Simulation summary

Crystal & Symmetry & System & Theory & Remark & Result \\
\hline
Pd6AuAg & P4/mmm & on the lattice of Pd6AuCu & r²SCAN+SOC & doubtful & D(E) averaged from about 0.2 eV below to about 0.2 eV above EF 0.975 states/eV per atom \\
LiFeN & Pmn21 & - & AM05+SOC & - & D(E) averaged from about 0.2 eV below to about 0.2 eV above EF 0.376 states/eV per atom \\
TaRh & P21/m & - & PBEsol & - & D(E) averaged from about 0.2 eV below to about 0.2 eV above EF 0.665 states/eV per atom; Fermi-surface average of vF 4.721 10⁵ m/s; VRH shear modulus G 84.96 GPa; isotropic Young's modulus in the Voigt–Reuss–Hill (VRH) scheme 229.0 GPa; structural energy difference relative to the Pmma form 8.58 meV/atom; VRH Poisson's ratio 0.347 \\
TiTe3 & P4/mmm & +2% biaxial strain in the (110) plane & HSE06 & - & D(E) averaged from about 0.2 eV below to about 0.2 eV above EF 0.288 states/eV per atom; spin polarization ratio near the Fermi energy 22.17 %; maximum site-projected spin moment 1.630 μB \\
Y3CuSe6 & P-1 & +3% uniaxial strain along [001], other dimensions held & optB88-vdW & - & D(E) averaged from about 0.2 eV below to about 0.2 eV above EF 0.306 states/eV per atom \\
Sn3S3Se2Te & P3m1 & +1.6% biaxial strain in the (0001) plane & PBEsol+D3(BJ) & doubtful: the average over energy may be far from the value at the Fermi level itself, and can even change the other way & D(E) averaged from about 0.2 eV below to about 0.2 eV above EF 0.150 states/eV per atom \\
SrPd2AsP3 & Imm2 & -0.8% biaxial strain in the (010) plane & r²SCAN & - & D(E) averaged from about 0.2 eV below to about 0.2 eV above EF 0.153 states/eV per atom; E_strain 1.512 meV/atom; average in-plane normal stress (+ tensile, − compressive) -1.581 GPa \\
La3Pt2Ge2 & Immm & - & HSE06 & - & D(E) averaged from about 0.2 eV below to about 0.2 eV above EF 0.470 states/eV per atom \\
MgGa & C2/m & +1.6% uniaxial strain along [001] & vdW-DF-cx & - & D(E) averaged from about 0.2 eV below to about 0.2 eV above EF 0.393 states/eV per atom; Fermi-surface average of vF 10.27 10⁵ m/s \\
Sr2PdCoSi2 & P-4m2 & - & PBEsol+SOC & - & D(E) averaged from about 0.2 eV below to about 0.2 eV above EF 0.637 states/eV per atom; maximum site-projected spin moment 0.413 μB; largest absolute orbital contribution to an atom's magnetic moment 0.021 μB \\
MgIrRhAl & F-43m & +2% biaxial strain in the (001) plane & SOGGA & - & D(E) averaged from about 0.2 eV below to about 0.2 eV above EF 0.280 states/eV per atom; Fermi-surface average of vF 8.841 10⁵ m/s; E_strain 11.50 meV/atom; average in-plane normal stress (+ tensile, − compressive) 6.691 GPa \\
MoFeGaC & P-3m1 & - & rMGGAC & - & D(E) averaged from about 0.2 eV below to about 0.2 eV above EF 0.619 states/eV per atom; spin polarization ratio near the Fermi energy -37.22 %; maximum site-projected spin moment 1.672 μB \\
Pt5TiGe3 & Amm2 & - & vdW-DF2 & - & D(E) averaged from about 0.2 eV below to about 0.2 eV above EF 0.471 states/eV per atom \\
YCrNi4 & F-43m & - & r²SCAN & - & D(E) averaged from about 0.2 eV below to about 0.2 eV above EF 0.776 states/eV per atom; spin polarization ratio near the Fermi energy -34.73 % \\
UWN4 & P4/mmm & +1% biaxial strain in the (001) plane & HSE06 & - & D(E) averaged from about 0.2 eV below to about 0.2 eV above EF 0.133 states/eV per atom; E_strain 5.005 meV/atom; average in-plane normal stress (+ tensile, − compressive) 7.417 GPa \\
α-Mg & - & +1% biaxial strain in the (0001) plane & TPSS & doubtful & D(E) averaged from about 0.2 eV below to about 0.2 eV above EF 0.382 states/eV per atom \\
Ag2Cu2CrTe4 & C2/m & - & r²SCAN & - & D(E) averaged from about 0.2 eV below to about 0.2 eV above EF 0.370 states/eV per atom; spin polarization ratio near the Fermi energy 13.84 %; maximum site-projected spin moment 3.464 μB \\
RhNi2Cu2Al5 & P4mm & - & HSE12s & - & D(E) averaged from about 0.2 eV below to about 0.2 eV above EF 0.240 states/eV per atom \\
AgAu4SbSn2 & Pmm2 & - & SG4 & - & D(E) averaged from about 0.2 eV below to about 0.2 eV above EF 0.350 states/eV per atom \\
SnGe & C2/m & -1.6% biaxial strain in the (001) plane & PBEsol & - & D(E) averaged from about 0.2 eV below to about 0.2 eV above EF 0.035 states/eV per atom; E_strain 4.744 meV/atom; average in-plane normal stress (+ tensile, − compressive) -1.624 GPa \\
RuCo4Ga3 & P4/mmm & - & LDA & - & D(E) averaged from about 0.2 eV below to about 0.2 eV above EF 0.869 states/eV per atom; spin polarization ratio near the Fermi energy 0.84 %; maximum site-projected spin moment 0.328 μB \\
CaLaY2Te4 & P2/m & -0.8% uniaxial strain along [001] & HSE06 & - & D(E) averaged from about 0.2 eV below to about 0.2 eV above EF 0.447 states/eV per atom \\
IrIn2 & Fm-3m & - & HSE06 & - & D(E) averaged from about 0.2 eV below to about 0.2 eV above EF 0.401 states/eV per atom; Fermi-surface average of vF 10.37 10⁵ m/s \\
MnNiN2 & I-42d & - & SCAN+rVV10 & - & D(E) averaged from about 0.2 eV below to about 0.2 eV above EF 0.725 states/eV per atom \\